Crystal  Symmetry  System  Method  Near-Fermi-level density of states (DOS, window half-width ≈ 0.2 eV) [states/eV per atom]
TiAl (titanium aluminide)  Cmmm, no. 65  -  revTPSS  0.877
WAsBr  P-6m2  at 1 GPa  rev-vdW-DF2  0.751